Simulation summary

Within r2SCAN on r2SCAN+rVV10 geometries, reacted ClF3 (split into ClF2 (on Ru) and F (on Ru)) on H-covered Ru(0001) (θ = 1 ML, fcc sites) (coverage = 0.99/nm2) (remark: other products may be lower) is found to have a work function (WF) of the surface with the adsorbed species of 5.74 eV.
Within RPBE, [1-210]-tilt (30-32) symmetric grain boundary in hexagonal close-packed osmium (remark: the same calculation in r2SCAN missed its lab check) is found to have a grain boundary energy of 1.925 J m⁻².
C interstitial at the asymmetric Σ33 (-2 -13 5)/(-3 -3 2) grain boundary in bcc Mo (misorientation angle 33.6°) (site ranked 32 of 76 by stability with a machine-learned interatomic potential (1 = most stable), 0.72 solute atoms/nm²) was studied in r2SCAN + Landauer transport (remark: this method missed its lab check on pure metals' clean boundaries), where its solute contribution to the specific grain boundary resistance equals 0.037 fΩ m², its resistance–area product (RA) equals 0.875 fΩ m², its average electron reflection coefficient, incident from the (-2 -13 5) grain equals 51.9 %, its average electron reflection coefficient, incident from the (-3 -3 2) grain equals 51.2 % and its Landauer conductance per unit cross-sectional area equals 0.5888 ×10¹⁵ S/m².
Within rev-vdW-DF2//r2SCAN+rVV10, phenol adsorbed on α-quartz SiO2(0001) with 9.7 geminal silanols per nm² (molecular adsorbate, areal density 0.70 nm⁻²) (remark: the same calculation in r2SCAN+rVV10 missed its lab check) is found to have an adsorbate binding energy Eb (more negative = stronger binding) of -0.62 eV.